DFT results

crystal & case & functional & remark & result \\
\hline
an extra O atom in amorphous Ti42C17N41 & mean over cells & r²SCAN & not checked against measurements; an unconverged hop may be higher; a cell of the glass isn't fully settled; the settled glass's own saddles weren't calculated, which makes the barrier unsure; a learned potential made the glass & zero-point correction to the activation energy of permeation (from triplet O2 gas) 0.02 eV \\
additional S atom in a-Ta$_2$N & average over structural realizations & r²SCAN & not checked against measurements; an unconverged hop may be higher; a learned potential made the glass & zero-point correction to the activation energy of permeation (from triplet S2 gas) 0.03 eV \\